Simulation summary

Formula; Space group; Case; Functional; Remark; Result
ruthenium metal; Fm-3m, No. 225; Al substituting for Ru at the (111) coherent twin boundary; r2SCAN; "not checked against measurements; the reference site may not be converged"; "segregation energy at the site closest to the fault plane (negative = bound) 0.074 eV; E_seg at the most stable site near the fault, negative for binding -0.070 eV"
ligand-exchange equilibrium [Ti(OH)4(H2O)2] + C7H6O2 ⇌ [Ti(C7H5O2)(OH)3(H2O)2] + H2O in water; -; ligand, in any protonation state: benzoate; r2SCAN-D4/SMD//B3LYP-D4 with no outer waters; not checked against measurements, and ωB97M-V/SMD's mean absolute error on binding constants is 8.1 log units; log10(Keq) at T = 25 °C 5.6
reaction Al(C2H5)2(Cp)* → Al(C2H5)2* + (Cp)* on Al-terminated Al3Ti(110); -; -; optB88-vdW//rev-vdW-DF2; "the same calculation in rev-vdW-DF2 missed its lab check; the barrier may be far too high, as the path may not begin at the reactant's lowest pose; DFT didn't follow the whole path"; "reaction barrier measured from the adsorbed reactant 0.46 eV; Ea,app (from the gas-phase reactant) -0.66 eV"
aqueous Si(OH)3-NHSi(CH3)3 + OH⁻ reaction (Si–N cleavage, SiCN cluster model); -; 3 added explicit waters, c(etchant) = 1 mol/L, along the associative path; ωB97M-V/SMD//B3LYP-D4; "this method missed its lab check; ωB97M-V's Si-N barriers are far below those from measured etch rates"; "gas-phase electronic contribution to the activation free energy at 25 °C 56.2 kJ mol⁻¹; solvation part of ΔG_act (continuum model, T = 25 °C) -1.1 kJ mol⁻¹; vibrational zero-point term in the activation Gibbs energy at T = 25 °C -4.2 kJ mol⁻¹; thermal enthalpy component of the free energy barrier at 25 °C -4.5 kJ mol⁻¹; entropic contribution (−TΔS‡) to the Gibbs free energy of activation at 25 °C 10.0 kJ mol⁻¹"